Simulation summary

| crystal | symmetry | functional | volume [Å³ per atom] |
|---|---|---|---|
| Sb<sub>2</sub>Si<sub>3</sub>S<sub>9</sub> | P6<sub>3</sub>/m | HSE06 | 27.5 |
| TiNiCuAl | Imm2 | r2SCAN+rVV10 | 12.8 |